hydroxylated α-Al2O3(0001) (15.3 bridging OH/nm²), Al atom (in C2H5Al; bonded to 2 C, and to 2 O of the surface) of the adsorbed product of the step O-AlMe2* + O → O-AlMe(CH2)* + OH (earlier: AlMe3 monomer binds at O-H and loses Me as CH4), coverage 0.73 per nm² by r2SCAN on r2SCAN+rVV10 geometries (remark: the product may have lower forms) => Al Bader charge (ground state) 2.38 e, Bader charge of Al with the core hole (hole charge included) 2.62 e, change in adsorbate Bader electron population from the ground state to the core-hole state (overestimates electron transfer) 0.28
dissociation of adsorbed TiCl4 into adsorbed TiCl3 and Cl on the Si-terminated C54-TiSi2(111) surface precovered with 8.8 CH3/nm², 1.36 nm² cell by r2SCAN+rVV10//rev-vdW-DF2 (remark: the same calculation in rev-vdW-DF2 missed its lab check on clean surfaces' barriers; the surface itself rearranges; may include a further rebuilding of the surface; it binds differently on the clean surface) => ΔΔE_TS (covered − clean, each vs. gas phase) 1.39 eV
ligand-loss step Al(dmap)(CH3)2* → Al(CH3)2* + dmap* on the Al-terminated (10-11) facet of Ni2Al3, dmap: 1-dimethylamino-2-propoxide by optB88-vdW//rev-vdW-DF2 (remark: this method puts whole depositions too far uphill) => reaction energy for separately adsorbed reactants and products -0.24 eV
pristine (0001) facet of β-phase Si3N4, Ga atom (bonded to 2 C, and to N of the surface) of intact adsorbed GaEt3, coverage 0.67 per nm² by PBEsol ΔSCF on r2SCAN+rVV10 geometries (remark: its lab check passed, but had no case like this; the surface is metastable, as it has a lower form; partly dissociated, with a bond stretched by over 18%; its calibration, in a metal, may not carry over; at best metastable, as a reacted form is lower) => BE(Ga 2p3/2) relative to E_vac of the surface prior to adsorption (single-line experimental calibration) 1123.16 eV
reaction of [VO(H2O)5]²⁺ with NO3⁻ in water to give [VO(NO3)(H2O)4]⁺ and H2O, ligand, in any protonation state: nitrate by r2SCAN-D4/SMD//B3LYP-D4 with no outer waters (remark: the same calculation in ωB97M-V/SMD missed its lab check; the method's mean absolute error on like measurements is 10.1 log units) => log stability constant (log₁₀ K) at 25 °C 4.2
hydroxylated monoclinic HfO2(-111), with 2.3 terminal OH, 2.3 bridging OH and 2.3 H2O per nm², one impact of a neutral 25 eV Ar atom, incident along the normal, on a line that passes 1.16 Å from H 0.2 Å above the top and 1.18 Å from O 0.3 Å below the top, slab at 0 K, depths below the host's highest atom, negative above it by r2SCAN molecular dynamics (remark: one trajectory, not a mean) => projectile nearest-neighbour distance after 42.1 fs 2.18 Å, projectile nearest-neighbour distance after 51.6 fs 2.09 Å, projectile nearest-neighbour distance after 59.4 fs 1.96 Å, projectile nearest-neighbour distance after 71.3 fs 2.08 Å, projectile nearest-neighbour distance after 97.1 fs 2.77 Å, projectile nearest-neighbour distance after 107.7 fs 3.27 Å
(101)-oriented alpha-cristobalite SiO2 with a silanol number of 4.9 OH/nm2 (all single silanols), reaction O-H* + O-Sn(NMe2)3* → (O)2Sn(NMe2)2* + HNMe2 (later ligand exchange; following O-H* + Sn(NMe2)4 → O-Sn(NMe2)3* + HNMe2; the grafted Sn is bonded to one O of the surface), 1.63 nm² cell by r2SCAN+rVV10 (remark: the saddle covers only a later part of the step) => zero-point correction to the activation barrier 0.07 eV
RhSi (rhodium monosilicide) [#62], Be in solid solution, rich limits set by the pure elements or spontaneous vacancies, ignoring other compounds by PBEsol on r2SCAN geometries (remark: the same calculation in r2SCAN missed its lab check) => Rh-rich equilibrium activation enthalpy of diffusion via V_Si, with its most stable site as the zero of energy 2.33 eV, Q (V_Si mechanism, equilibrium, Si-rich, from the most stable site) 4.92 eV
bare Ru(0001), band of the antisymmetric C-H stretch of CH2 bonded to C and three Ru (one mode per cell) at the reacting site after the step ZnEt* → Zn* + Et* (earlier: ZnEt2 dissociates at its bond to Et), 1.0 nm² cell by rev-vdW-DF2 (remark: such values missed their lab check in r2SCAN+rVV10; the product may have lower forms) => band position (harmonic approximation) 2324 cm-1
an O vacancy near the interface of Al2O3 on In-terminated InAs(001), 4.5 Å into the amorphous Al2O3 from interface 2, the lower cation-terminated (001) face of InAs against Al2O3, at a site bonded to 3 Al, Fermi level at the VBM of InAs, against O2 molecules by HISS (remark: one site in one model; not checked against measurements) => formation energy of the defect with charge q = +1 5.74 eV, formation energy of the defect with charge q = 0 6.33 eV
clean MgO(100), surface O atom (bonded to 5 Mg, and to Si of the adsorbate; 0.2 Å above the adsorbate-free surface's top heavy atom) beside intact adsorbed Si(OEt)4, coverage 0.71 per nm² by r2SCAN+rVV10 => minimum O–Mg bond length 2.22 Å, distance from O to its farthest bonded Mg neighbor 2.35 Å, interatomic distance of the O-Si bond (substrate to adsorbate) 1.67 Å
amorphous InGaZnO4 with 6.9 OH per nm², N atom (bonded to H, C and Si) of intact adsorbed SiH2(NHtBu)2, coverage 0.43 per nm² by HSE06 ΔSCF on r2SCAN+rVV10 geometries (remark: its lab check passed, but had no case like this; one small patch, and a learned potential made the glass; the surface is metastable, as it has a lower form; a bond of the surface opens) => BE(N 1s) relative to E_vac of the surface prior to adsorption (single-line experimental calibration) 402.48 eV